Calculated properties

Calculations on orthorhombic Au2IrLa5 (Pbam) with r2SCAN yield an unscreened free-carrier plasma energy ħω_p of 2.27 eV, a smallest principal Drude plasma energy ħω_p of 2.00 eV, an energy of the lowest-lying plasmon of 11.37 eV, a LSPR quality factor −ε′/ε″ (λ = 633 nm) of 0.54, a solar energy absorption of an opaque layer of 38 % and a visible light transmission (VLT) through a 10 nm film of 35 %.
With r2SCAN, we obtain for orthorhombic Nb4TaTi3 (Immm) an unscreened free-carrier plasma energy ħω_p of 5.27 eV, a smallest principal Drude plasma energy ħω_p of 4.24 eV, an energy of the lowest-lying plasmon of 10.49 eV, a LSPR quality factor −ε′/ε″ (λ = 633 nm) of 0.31, a solar energy absorption of an opaque layer of 33 % and a visible light transmission (VLT) through a 10 nm film of 28 %.
Calculations on cubic K4NaO12U3 (Im-3m) with r2SCAN yield an unscreened free-carrier plasma energy ħω_p of 0.53 eV, a solar energy absorption of an opaque layer of 88 %, a visible light transmission (VLT) through a 10 nm film of 91 % and a ⟨ε_2^inter⟩ (800–2500 nm) of 1.4.
Calculations on tetragonal AlMnNi6 (P4/mmm) with r2SCAN yield an unscreened free-carrier plasma energy ħω_p of 5.25 eV, an energy of the lowest-lying plasmon of 11.69 eV, a LSPR quality factor −ε′/ε″ (λ = 633 nm) of 0.16, a solar energy absorption of an opaque layer of 36 %, a visible light transmission (VLT) through a 10 nm film of 17 % and a width of the photon-energy range with hyperbolic dispersion of 0.00 eV.
With r2SCAN, we obtain for tetragonal GaLa2Mg (P4/mmm) an unscreened free-carrier plasma energy ħω_p of 3.12 eV, a smallest principal Drude plasma energy ħω_p of 2.86 eV, an energy of the lowest-lying plasmon of 11.70 eV, a LSPR quality factor −ε′/ε″ (λ = 633 nm) of 0.15, a solar energy absorption of an opaque layer of 40 % and a visible light transmission (VLT) through a 10 nm film of 20 %.
With r2SCAN, we obtain for tetragonal Cu2RhZn5 (I4/mmm) an unscreened free-carrier plasma energy ħω_p of 6.51 eV, a smallest principal Drude plasma energy ħω_p of 5.06 eV, an energy of the lowest-lying plasmon of 13.84 eV, a LSPR quality factor −ε′/ε″ (λ = 633 nm) of 1.1, a solar energy absorption of an opaque layer of 30 % and a visible light transmission (VLT) through a 10 nm film of 38 %.
With r2SCAN+rVV10, we obtain for cubic Te (Pm-3m) an unscreened free-carrier plasma energy ħω_p of 11.03 eV, a smallest principal Drude plasma energy ħω_p of 10.96 eV, an energy of the lowest-lying plasmon of 5.47 eV, a LSPR quality factor −ε′/ε″ (λ = 633 nm) of 14, a solar energy absorption of an opaque layer of 2 % and a visible light transmission (VLT) through a 10 nm film of 29 %.
Calculations on rhombohedral PdS2V (R-3m) with r2SCAN yield an unscreened free-carrier plasma energy ħω_p of 2.81 eV, an energy of the lowest-lying plasmon of 21.68 eV, a solar energy absorption of an opaque layer of 49 %, a visible light transmission (VLT) through a 10 nm film of 34 % and a ⟨ε_2^inter⟩ (800–2500 nm) of 31.
Calculations on Pd4AlGe (Pmc21) with r2SCAN yield an unscreened free-carrier plasma energy ħω_p of 3.63 eV, a smallest principal Drude plasma energy ħω_p of 2.65 eV, an energy of the lowest-lying plasmon of 17.30 eV, a LSPR quality factor −ε′/ε″ (λ = 633 nm) of 0.34, a solar energy absorption of an opaque layer of 40 % and a visible light transmission (VLT) through a 10 nm film of 25 %.
Calculations on orthorhombic BaIn4Pt (Pmma) with r2SCAN yield an unscreened free-carrier plasma energy ħω_p of 3.69 eV, a smallest principal Drude plasma energy ħω_p of 3.47 eV, an energy of the lowest-lying plasmon of 11.08 eV, a LSPR quality factor −ε′/ε″ (λ = 633 nm) of 0.23, a solar energy absorption of an opaque layer of 37 % and a visible light transmission (VLT) through a 10 nm film of 19 %.
Calculations on tetragonal AgAl2GaLi4 (P-4m2) with r2SCAN yield an unscreened free-carrier plasma energy ħω_p of 5.85 eV, a smallest principal Drude plasma energy ħω_p of 5.57 eV, an energy of the lowest-lying plasmon of 12.04 eV, a solar energy absorption of an opaque layer of 38 %, a visible light transmission (VLT) through a 10 nm film of 39 % and a width of the photon-energy range with hyperbolic dispersion of 0.00 eV.
Calculations on orthorhombic AgCaGa3 (Cmcm) with r2SCAN yield an unscreened free-carrier plasma energy ħω_p of 5.49 eV, a smallest principal Drude plasma energy ħω_p of 5.06 eV, an energy of the lowest-lying plasmon of 12.51 eV, a LSPR quality factor −ε′/ε″ (λ = 633 nm) of 0.24, a solar energy absorption of an opaque layer of 34 % and a visible light transmission (VLT) through a 10 nm film of 26 %.